First-principles data

Q: What does r2SCAN give for Sr3Ir4Sn4 (space group I-43m)?
A: The formation energy from the elements is -0.58 eV per atom.

Task: estimate the r²SCAN, averaged at 300 K result for Li3MgCd2Sb3 (space group Imm2).
Answer: average hole effective mass 0.36 m_e

Task: estimate the PBEsol result for Mg2Rh (space group I4/mmm).
Answer: total magnetic moment per atom 0.00 μB per atom

Q: What does r2SCAN give for Cs2TiH6 (space group R32)?
A: The formation energy from the elements is -0.17 eV per atom.

Q: What does isotropic Eliashberg theory in PBEsol give for AsTe (space group Fm-3m)?
A: The T_c (isotropic Migdal–Eliashberg) is 6.8 K.

Q: What does r²SCAN, of the electrons alone, at long wavelengths give for m-lanthanum orthoniobate?
A: The refractive index n is 2.100 and the birefringence is 0.092.
When it is measured, the refractive index is 2.187 (fergusonite, single crystal, greatest principal value).

Task: estimate the r²SCAN, averaged at 300 K result for MnS (space group P63/mmc).
Answer: average hole effective mass 0.46 m_e

Q: What does r2SCAN give for LaRuSi2 (space group P21/m)?
A: The theoretical band gap is 0.00 eV.